Computed values

Co2RhIrZr4 [No. 38] by GGA-PBEsol → density of states within about 0.4 eV of the Fermi energy 0.642 states/eV per atom, modulus of rigidity (Hill average) 54.10 GPa, Young's modulus (Voigt–Reuss–Hill average) 147.0 GPa, maximum phonon frequency at Γ (simulation cell) 237.4 cm-1, Zr2IrCo–Zr2RhCo mixing energy (Cmcm endmembers as reference) -0.315 meV per atom, Poisson's ratio from the Hill-averaged bulk and shear moduli 0.359
V2MoGe6 [C222], (001) surface, 19.7 Å film by GGA-PBEsol → density of states within about 0.2 eV of the Fermi energy 0.640 states/eV per atom, electron spin polarization in an energy window around EF -3.07 %, highest spin moment of any atom 1.224 Bohr magnetons
RhPt2 [I41/amd], (001) surface, 17.4 Å film by HISS → calculated band gap 0.00 eV
Sn2GaCuO6 [No. 146] by r²SCAN → cell parameter a 5.322 Å, unit-cell parameter c 13.89 Å, mass density 6.823 g cm⁻³, mean NN distance 2.012 Å, mean Sn–neighbor distance (6 nearest neighbors) 2.092 Å
Sr2SI2 [No. 12] by B1WC → calculated band gap 3.98 eV
cubic perovskite BaNbO3 [Pm-3m], Y substituting for Ba, 1 in 8 by optB88-vdW (remark: doubtful: it includes the strain energy of another functional's geometry) → ΔE_sub 1.60 eV
Ru2Sr3LiO9 [No. 147] by HSE → density of states within about 0.4 eV of the Fermi energy 0.413 states/eV per atom
CaF2 [Fm-3m], (311) surface, 11.4 Å film by GGA-PBEsol → calculated smallest direct gap 5.919 eV; vs expt.: bulk CaF2 (fluorite, Fm-3m): smallest direct gap 11.7 eV (single crystal, Γ15-Γ1 interband transition, above exciton peak, reflection spectra)
Nb2TaTiC3 [No. 160], (11-20) facet, film 7.8 angstroms in thickness by HSE03 (remark: doubtful: it includes the strain energy of another functional's geometry) → E_surf 3.50 J/m^2
Cu4Pd5 [No. 139] by GGA-PBEsol → volume per atom 13.2 Å³/atom
ordered Zr0.5Ti0.5CoNi6 [No. 139] by PET-OMat-S (machine-learned potential) → E_f -0.17 eV per atom
Pt3RuLa2P4 [No. 115], scandium replacing lanthanum, 1 out of 8 by r²SCAN → cell parameter a 4.232 Å, unit-cell parameter c 9.733 Å, average nearest-neighbor distance at the 18-coordinate dopant site 3.238 Å, relative change in volume per atom -1.118 %
α-BiLi, (110) facet, film 7.1 angstroms in thickness by PET-MAD-S 1.6 (machine-learned potential) → E_surf 0.45 J/m^2
Sc2SiS, (11-20) film, about 7 Å thick ({110} on the underlying cubic axes) by HSEsol+SOC → calculated band gap 0.00 eV
MgCrF6 [P312], neutral Cr interstitial, 24-atom cell by r2SCAN+rVV10 → total spin magnetic moment of the cell 12 Bohr magnetons, highest spin moment of any atom 2.571 Bohr magnetons
AlCuIrRu [No. 99], (110) facet, film 4.0 angstroms in thickness by HISS+SOC → calculated band gap 0.00 eV
MoW2Nb [No. 71] by GGA-PBEsol → volume per atom 16.0 Å³/atom
Zn2AuY3 [No. 123], neutral gold vacancy, simulation box of 24 atoms by r²SCAN → average outward displacement of the defect's nearest neighbors -0.023 Å, largest host-atom relaxation distance 0.029 Å
Bi3LuO6 [No. 148], yttrium replacing lutetium (site 1 of 2), 1 out of 4 by HSE12 → calculated largest Eg near the Fermi energy 3.973 eV, calculated gap between the highest occupied and lowest unoccupied levels 3.973 eV
In2AuNa3 [No. 227] by optB88-vdW → density of states within about 0.4 eV of the Fermi energy 0.342 states/eV per atom
TiIr2RhAl4 [R-3m], (11-20) surface, 6.4 Å film by GGA-PBEsol (remark: not the ground state) → density of states within about 0.2 eV of the Fermi energy 0.665 states/eV per atom, highest spin moment of any atom 0.000 Bohr magnetons
LiH2N, sheet by r²SCAN → cell parameter a 3.390 Å, b-axis length 4.749 Å, thickness d from the bottommost to the topmost atom 3.372 Å
D024 Pd3Zr [No. 194], (10-11) facet, film 9.7 angstroms in thickness by PET-OMat-S (machine-learned potential) → E_surf 1.90 J/m^2
Au2Pd3Cr [No. 10], platinum replacing palladium (next to 6 Au, 2 Cr and 4 Pd), 1 out of 12 by GGA-PBEsol → density of states within about 0.4 eV of the Fermi energy 0.895 states/eV per atom, total spin magnetic moment of the cell 0.000 Bohr magnetons, highest spin moment of any atom 3.185 Bohr magnetons
ordered Hf0.5Ti1.5Pd [No. 99], (110) facet, film 6.6 angstroms in thickness by GGA-PBEsol → electron work function 4.04 eV
Rb4AsI [No. 12] by r²SCAN → cell parameter a 10.55 Å, b-axis length 6.089 Å, unit-cell parameter c 10.37 Å, mass density 2.882 g cm⁻³, mean NN distance 3.488 Å, mean Rb NN distance 3.444 Å
β-Ta2N, scandium replacing tantalum, 1 out of 18 by r²SCAN → density of states within about 0.4 eV of the Fermi energy 0.288 states/eV per atom
Mg4NiCu2 [R-3m], (0001) surface, 21.0 Å film by HSE (remark: doubtful: it includes the strain energy of another functional's geometry) → E_surf 0.82 J/m^2
Ge4Si3 [Imm2], As substituting for Si (site 2 of 6), 8.33% As by r²SCAN → cell parameter a 3.952 Å, b-axis length 3.941 Å, unit-cell parameter c 39.00 Å, average nearest-neighbor distance at the 4-coordinate dopant site 2.498 Å, relative change in volume per atom 0.672 %
PtHfS2Se2 [No. 156], neutral platinum vacancy, simulation box of 24 atoms by rev-vdW-DF2 → calculated largest Eg near the Fermi energy 0.224 eV, calculated gap between the highest occupied and lowest unoccupied levels 0.224 eV
Al3In2PdY3 [No. 189], (10-10) facet, film 6.2 angstroms in thickness by r2SCAN+SOC → electron work function 3.44 eV
MoV3 [No. 71] by GGA-PBEsol → volume per atom 13.5 Å³/atom